Calculated properties

magnesium oxide (MgO), H_i, charge 0, spin 1/2, about Td symmetry, nucleus: Mg with 1 H at 1.87 Å and 6 O at 2.08 to 2.19 Å, 1.87 Å from the atom with the most spin, mean of 4 alike by HSE06 hybrid DFT (remark: this charge is never the stable one) => quadrupole coupling eQVzz/h of ²⁵Mg -1.28 MHz, field-gradient asymmetry η 0.00, net spin on the atom (in its Voronoi cell) -0.001 electrons, net s spin on the atom (in its PAW sphere) -0.001 electrons, net d spin on the atom (in its PAW sphere) 0.002 electrons
gas-phase reaction Zn(OtBu)2 + HF → ZnF(OtBu) + tBuOH by PBE0-D3(BJ) (remark: not checked against measurements) => reaction enthalpy at 298 K -28.7 kJ/mol, reaction entropy at 298 K and 1 bar 34 J/(mol K)
cobalt silicide (CoSi2) in Fm-3m, no. 225, Ta_Si by r2SCAN meta-GGA (remark: not checked against measurements) => solution energy (against bulk Ta and bulk Si) 0.58 eV
YZn5 in P6/mmm, r2SCAN structure by r2SCAN + spin-orbit coupling + Boltzmann transport with a constant mean free path (remark: the same calculation in r2SCAN missed its lab check) => ordinary weak-field Hall coefficient at 295 K (negative if electron-like) (field along a) 1.92 ×10⁻¹⁰ m³/C, ordinary weak-field Hall coefficient at 295 K (negative if electron-like) (field along c) 2.26 ×10⁻¹⁰ m³/C, ordinary weak-field Hall coefficient at 295 K (negative if electron-like) (averaged over directions) 2.04 ×10⁻¹⁰ m³/C
Hacac(ads) on Ru(10-11), Hacac: acetylacetone (enol) by detailed balance with unit sticking on r2SCAN+rVV10//rev-vdW-DF2 (remark: the same calculation in rev-vdW-DF2 missed its lab check on binding energies) => log10 of the desorption rate constant in s⁻¹ (200 °C) -7.3, log10 of the desorption rate constant in s⁻¹ (300 °C) -2.6, log10 of the desorption rate constant in s⁻¹ (400 °C) 0.7
first intermediate in the aqueous cleavage of the Si-Ge bond of Si(OH)3-GeH3 (a cluster model of SiGe) by water, 3 further explicit waters, in pure water, associative path; at this point: adduct by ωB97M-V/SMD//B3LYP-D4 => Si-Ge Wiberg bond order (bond to the leaving group) 0.86, intrinsic atomic orbital charge on the central Si 1.55 e, intrinsic atomic orbital charge on the leaving Ge 0.11 e
breaking of the Hf-O bond in a cluster model of HfO2, Hf(OH)3-OHf(OH)3, on reaction with H2SO4 in the aqueous phase, 3 further explicit waters, etchant at 1 mol/L, its parts already together, a path on which the metal first binds the new group by LC-ωPBE-D3(BJ)/SMD//B3LYP-D4 (remark: this method missed its lab check; the change with temperature is unreliable; the metal has fewer neighbors than in many solids, so may react far more easily than its film; the metal may hold too few waters; ωB97M-V's barriers on metals are below measured ones; forms with a further bridge, which can be much lower, were left out) => log10 of the Eyring rate per bond in s⁻¹ (80 °C, 1 mol/L of preassociated etchant) 4.2, log10 of the Eyring rate per bond in s⁻¹ (160 °C, 1 mol/L of preassociated etchant) 5.9
hydroxylated ZrO2(-111) in the monoclinic phase, with 4.5 bridging OH/nm², reaction HfI4 → HfI3* + I*, 1.33 nm² cell, gas at 10 Pa by transition-state theory on ωB97M-V//r2SCAN+rVV10 (remark: r2SCAN+rVV10 missed its lab check on sticking probabilities; includes a rearrangement of the surface; the product can fall back, so it assumes a further step that takes 1 s) => log10 of the net rate per site in s⁻¹, ignoring competing reactions (150 °C) 0.5, log10 of the net rate per site in s⁻¹, ignoring competing reactions (250 °C) 0.5, log10 of the net rate per site in s⁻¹, ignoring competing reactions (350 °C) 0.4, log10 of the net rate per site in s⁻¹, ignoring competing reactions (450 °C) 0.4
4H-SiC, V_C-O_C, 4H polytype, charge +1, spin 1/2, on the hexagonal site of C and the quasi-cubic site of C, about Cs symmetry, nucleus: Si with 4 C at 1.88 to 1.90 Å, 3.06 Å from the atom with the most spin, mean of 2 alike by HSE06 hybrid DFT (remark: the isotropic part lacks core polarization) => isotropic ²⁹Si hyperfine coupling a -20.4 MHz, axial ²⁹Si hyperfine coupling b (A∥ = a + 2b) -2.44 MHz
monoclinic HfO2 in P21/c, no. 14, V_O, charge +1, spin 1/2, on the O site with 3 Hf at a mean 2.08 Å, about C1 symmetry, nucleus: Hf with 6 O at 2.03 to 2.22 Å, 3.44 Å from the atom with the most spin by HSE06 hybrid DFT => net spin on the atom (in its Voronoi cell) 0.187 electrons, net s spin on the atom (in its PAW sphere) 0.002 electrons, net p spin on the atom (in its PAW sphere) 0.005 electrons, net d spin on the atom (in its PAW sphere) 0.081 electrons
quartz (SiO2) in P3221, no. 154, interstitial zinc (Zn_i) diffusion, path: the lowest for long-range travel along one line, charge +2 by HSE06 hybrid DFT (remark: not checked against measurements) => lowest principal value of the saddle's elastic dipole less the ground state's orientation average (positive if it expands the crystal) -2.6 eV, middle principal value of the saddle's elastic dipole less the ground state's orientation average (positive if it expands the crystal) -1.8 eV, highest principal value of the saddle's elastic dipole less the ground state's orientation average (positive if it expands the crystal) 1.9 eV
β-Si3N4 (0001) with surface densities of 6.0 nm⁻² for NH2 and 6.0 nm⁻² for NH, Si atom (in Cl2Si; bonded to 2 Cl, and to N and Si of the surface) of reacted SiCl2 (turned into Cl2H2NSi (with NH2 from the slab, on Si)), coverage 0.67 per nm² by HSE06 ΔSCF on r2SCAN+rVV10 geometries (remark: not checked against measurements; other products may be lower) => core-level Si 2p3/2 binding-energy shift (relative to Si bonded to 2 Cl in gaseous SiCl2) -3.49 eV
amorphous In-Ga-Zn oxide (In:Ga:Zn = 2:1:1), O atom (bonded to 1 In, 1 Ga and 1 Zn; 2.72 Å from the defect) at an O vacancy (charge +2; the missing O was bonded to 3 In and 1 Zn; nearest metals In at 2.1 Å, In at 2.4 Å, Zn at 2.5 Å, In at 2.8 Å and Zn at 3.1 Å) by LAK on r2SCAN geometries (remark: such values missed their lab check; a learned potential made the glass; includes a lasting rearrangement of the glass) => quadrupole coupling C_Q of ¹⁷O 4.77 MHz
gas-phase reaction ZrCp(NH2)3 → ZrCp(NH2)2 + NH2 by PBE0-D3(BJ) (remark: not checked against measurements) => bond dissociation enthalpy at 298 K 382.2 kJ/mol, reaction entropy at 298 K and 1 bar 171 J/(mol K)
the gas-phase reaction WCl5(NEtMe) → WCl5 + NEtMe by a collision-limit estimate on ωB97M(2)//PBE0-D3(BJ) (remark: not checked against measurements; spin-orbit coupling is treated only roughly) => log10 of an upper bound on the high-pressure rate constant in s⁻¹ (200 °C) -4.8, log10 of an upper bound on the high-pressure rate constant in s⁻¹ (300 °C) -0.5, log10 of an upper bound on the high-pressure rate constant in s⁻¹ (400 °C) 2.5
gas-phase reaction SiF3(NiPr2) → SiF3(NHiPr) + propene by ωB97M(2)//PBE0-D3(BJ) (remark: not checked against measurements) => activation enthalpy at 298 K (one step) 293.4 kJ/mol